Relaxed structures from a DFT study of MgCp2 adsorbed on Si(111), with one H on each top Si atom

They can include metastable forms and reference structures, such as a clean host or a free molecule. Learned potentials proposed many of the starting structures, and made any amorphous part.

A slab (C10H28MgSi54), relaxed in r2SCAN+rVV10 with the first 27 atoms held:
93
Lattice="11.531 0 0 -5.7655 9.9862 0 0 0 31" pbc="T T F"
H 1.922 1.11 5
H 5.766 1.11 5
H 9.609 1.11 5
H 0 4.438 5
H 3.844 4.438 5
H 7.687 4.438 5
H -1.922 7.767 5
H 1.922 7.767 5
H 5.766 7.767 5
Si 1.922 1.11 6.496
Si 5.766 1.11 6.496
Si 9.609 1.11 6.496
Si 0 4.438 6.496
Si 3.844 4.438 6.496
Si 7.687 4.438 6.496
Si -1.922 7.767 6.496
Si 1.922 7.767 6.496
Si 5.766 7.767 6.496
Si 0 0 7.28
Si 3.844 0 7.28
Si 7.687 0 7.28
Si -1.922 3.329 7.28
Si 1.922 3.329 7.28
Si 5.766 3.329 7.28
Si -3.844 6.657 7.28
Si 0 6.657 7.28
Si 3.844 6.657 7.28
Si 0.001 0 9.629
Si 3.846 0 9.63
Si 7.688 0 9.631
Si -1.921 3.329 9.629
Si 1.924 3.328 9.627
Si 5.767 3.329 9.631
Si -3.843 6.657 9.629
Si 0.001 6.659 9.627
Si 3.846 6.658 9.629
Si 0.003 2.22 10.412
Si 3.845 2.219 10.418
Si 7.689 2.219 10.418
Si -1.919 5.548 10.412
Si 1.923 5.547 10.409
Si 5.768 5.548 10.419
Si -3.842 8.876 10.414
Si 0.002 8.875 10.419
Si 3.846 8.877 10.419
Si 0.005 2.222 12.762
Si 3.845 2.223 12.771
Si 7.691 2.219 12.771
Si -1.915 5.548 12.762
Si 1.924 5.547 12.756
Si 5.767 5.548 12.772
Si -3.843 8.875 12.765
Si 0.005 8.873 12.772
Si 3.846 8.875 12.771
Si 1.923 1.108 13.526
Si 5.767 1.108 13.526
Si 9.618 1.111 13.525
Si 0.006 4.44 13.527
Si 3.841 4.443 13.532
Si 7.695 4.441 13.525
Si -1.921 7.766 13.526
Si 1.927 7.759 13.532
Si 5.769 7.767 13.535
H 1.912 1.102 15.023
H 5.763 1.107 15.021
H 9.636 1.125 15.021
H 0.008 4.44 15.023
H 7.717 4.45 15.021
H 3.826 4.457 15.025
H 1.934 7.736 15.025
H -1.934 7.758 15.023
H 5.772 7.769 15.03
H 7.984 0.047 16.348
H 5.961 3.534 16.345
H 3.63 2.203 16.524
H -0.117 8.705 16.482
C 5.472 3.229 17.258
C 0.466 9.054 17.323
C 1.697 9.754 17.252
C 4.242 2.528 17.353
Mg 5.905 1.173 18.247
C 7.899 0.023 18.576
C 5.939 3.475 18.574
C 3.951 2.34 18.727
C 0.142 8.876 18.692
H 6.846 4 18.837
H 8.811 0.529 18.857
H 3.077 1.849 19.129
H -0.73 8.368 19.076
C 5 2.925 19.482
C 1.172 9.467 19.466
H 1.224 9.487 20.545
H 5.064 2.957 20.559

A slab (C10H28MgSi54), relaxed in r2SCAN+rVV10 with the first 27 atoms held:
93
Lattice="11.531 0 0 -5.7655 9.9862 0 0 0 31" pbc="T T F"
H 1.922 1.11 5
H 5.766 1.11 5
H 9.609 1.11 5
H 0 4.438 5
H 3.844 4.438 5
H 7.687 4.438 5
H -1.922 7.767 5
H 1.922 7.767 5
H 5.766 7.767 5
Si 1.922 1.11 6.496
Si 5.766 1.11 6.496
Si 9.609 1.11 6.496
Si 0 4.438 6.496
Si 3.844 4.438 6.496
Si 7.687 4.438 6.496
Si -1.922 7.767 6.496
Si 1.922 7.767 6.496
Si 5.766 7.767 6.496
Si 0 0 7.28
Si 3.844 0 7.28
Si 7.687 0 7.28
Si -1.922 3.329 7.28
Si 1.922 3.329 7.28
Si 5.766 3.329 7.28
Si -3.844 6.657 7.28
Si 0 6.657 7.28
Si 3.844 6.657 7.28
Si 3.844 0 9.63
Si 7.689 0 9.63
Si -1.922 3.33 9.629
Si 1.923 3.329 9.626
Si 5.766 3.329 9.63
Si 0 6.659 9.627
Si 3.845 6.659 9.63
Si 7.686 6.657 9.63
Si -5.766 9.985 9.63
Si 0.002 2.22 10.41
Si 3.844 2.219 10.415
Si 7.689 2.219 10.418
Si -1.921 5.549 10.415
Si 1.921 5.548 10.408
Si 5.766 5.547 10.421
Si -3.843 8.876 10.417
Si 0.001 8.876 10.415
Si 3.845 8.876 10.422
Si 0.005 2.222 12.758
Si 3.842 2.223 12.766
Si 7.691 2.22 12.771
Si 1.921 5.547 12.754
Si 5.764 5.548 12.775
Si -1.918 5.55 12.766
Si -3.844 8.875 12.768
Si 0.003 8.875 12.767
Si 3.845 8.876 12.777
Si 1.922 1.108 13.526
Si 5.763 1.111 13.52
Si 9.62 1.114 13.527
Si 0.004 4.439 13.526
Si 3.837 4.442 13.531
Si 7.693 4.44 13.528
Si -1.919 7.769 13.53
Si 1.922 7.758 13.528
Si 5.767 7.766 13.539
H 1.912 1.107 15.022
H 5.753 1.109 15.014
H 9.646 1.134 15.021
H 0.01 4.437 15.022
H 3.815 4.449 15.025
H 7.713 4.443 15.025
H 1.916 7.731 15.023
H -1.918 7.771 15.027
H 5.772 7.767 15.034
H 7.791 0.022 16.043
H 5.819 3.761 16.374
H 3.837 1.945 16.509
C 7.714 0.014 17.119
C 4.354 2.388 17.349
C 5.397 3.347 17.278
H 0.362 8.476 17.494
H 9.256 1.504 17.735
C 1.069 9.194 17.886
C 8.489 0.796 18.013
Mg 6.266 1.433 18.263
C 5.777 3.682 18.602
C 4.09 2.13 18.719
H 6.538 4.394 18.884
H 3.34 1.454 19.103
C 8.09 0.471 19.334
C 1.303 9.476 19.256
C 4.969 2.929 19.492
H 0.801 9.015 20.094
H 8.498 0.891 20.242
H 5.008 2.969 20.571
